Within r²SCAN+rVV10, a free-standing (010) film of 6 cation layers cut from non-polar orthorhombic (Pbcn) HfO2 (indexed on a 4.9 × 5.7 × 5.2 Å cell, with 1 H2O taken up on each face per 25 Å² cell) (remark: not checked against measurements; it may have no barrier to the lower form; only metastable) is found to have a surface stress along the cell's 4.90 Å edge (positive if tensile) of 1.30 N/m, a surface stress perpendicular to the cell's 4.90 Å edge (positive if tensile) of 2.66 N/m and a magnitude of the shear surface stress along the cell's 4.90 Å edge of 2.90 N/m.